First-principles data

formula	space group	case	functional	remark	result
cubic BAs	F-43m	Zn on B's site, in its lowest form at each charge	DD-r2SCAN	not checked against measurements	V_rel (q = 0) 14.3 Å^3; rate of change of formation energy with (001) in-plane biaxial tensile strain at charge 0 -200 meV/%; strain sensitivity of the defect formation energy under [110] uniaxial tensile stress, signed minimum over orientations (q = 0) -125 meV/%; dE_f/dε for uniaxial stress ∥ [110] (ε > 0 in tension, q = 0, max. over orientations) -71 meV/%
orthorhombic iridium silicide (IrSi)	Pnma, No. 62	MnP-type structure, axes b < a < c, in tension along [100], other stresses relaxed	r2SCAN meta-GGA	-	shortest interatomic distance d(Ir–Ir) at the highest stress for pairs that were neighbours before straining 2.98 angstrom; longest Ir–Ir bond length at peak stress (bonds as defined in the unstrained crystal) 2.98 angstrom; shortest interatomic distance d(Si–Si) at the highest stress for pairs that were neighbours before straining 2.76 angstrom; longest Si–Si bond length at peak stress (bonds as defined in the unstrained crystal) 2.76 angstrom; smallest iridium–silicon separation at maximum stress between atoms that were neighbours at zero strain 2.4 angstrom; d_max(Ir–Si) at peak stress over pairs that are neighbors at zero strain 2.60 angstrom
bare m-HfO2(001) surface	-	O atom (bonded to H and O; donating an H bond to O) of intact adsorbed H2O2, coverage 0.95 per nm²	r2SCAN ΔSCF on r2SCAN+rVV10 geometries	its lab check passed, but had no case like this; the surface is metastable, as it has a lower form; at best metastable, as a reacted form is lower; a bond of the surface opens; less sure, as electrons probably drifted into a level that the hole pulls down	E_B(O 1s) (adsorbate-free surface E_vac = 0, calibrated to one experimental line) 539.19 eV; O 1s CLS relative to the substrate component 3.15 eV; final-state relaxation term in BE(O 1s) − BE(substrate O 1s) 1.07 eV
substitutional zinc (Zn_Hf) near the interface in an amorphous HfO2-on-InGaZnO4 stack, both layers amorphous	-	1.3 Å into the amorphous HfO2 from interface 2, at a site bonded to 6 O	HISS	one site in one model; includes a wider rearrangement of the stack; involves a charge at which the stack's own anions bond to each other; the same calculation in HSE06 missed its lab check	effective electron correlation energy, U_eff, of the defect in charge state +1 -0.37 eV; effective electron correlation energy, U_eff, of the defect in charge state 0 0.85 eV; effective electron correlation energy, U_eff, of the defect in charge state -1 -0.41 eV
the third transition state in the aqueous cleavage of the Si-Si bond of SiF2-Si on an edge of a ten-atom cage cut from silicon and capped with H, as on a (100) face (a cluster model of silicon) by HF2⁻ with NH4⁺	-	3 further explicit waters, etchant at 1 mol/L, its parts already together, associative path; at this point: Si-O forms and H transfer	ωB97M-V/SMD//B3LYP-D4	-	q_IAO(central Si) 1.70 e; partial charge on the leaving silicon from intrinsic atomic orbital analysis -0.27 e
initially bare Si(111), with adatoms and rest atoms (2×2), after adsorbing 15.6 Br per nm²	-	1.53 nm² cell	RPBE//r2SCAN+rVV10	a rebuilt layer, which a real surface needn't reach; r2SCAN+rVV10 missed its lab check on level shifts	change in the vacuum level from the unmodified surface, with potentials aligned deep in the slab 0.89 eV
TiTaN2	I41/amd	F trapped at a vacancy of Ti, F next to 6 N and 2 Ta and 1 Ti, including the vacancy's formation, F taken from HF with release of H2, removed Ti referred to the pure element	r2SCAN+rVV10 on rescaled r2SCAN geometries	not checked against measurements; the real crystal is probably full of vacancies, unlike this ideal one	heat of solution without zero-point correction 3.48 eV; ZPE-corrected solution energy (ZPE from r2SCAN) 3.44 eV
F-terminated bixbyite In2O3(111) (3.4 F nm⁻²)	-	reaction In(dmae)* + 2 F* → In vacancy + InF2(dmae)(g) (dmae = 2-dimethylaminoethoxide) at a top In atom (originally bonded to 3 O and 3 F), 1.78 nm² cell	ωB97M-V//r2SCAN+rVV10	not checked against measurements	desorption energy of the volatile etch product 6.58 eV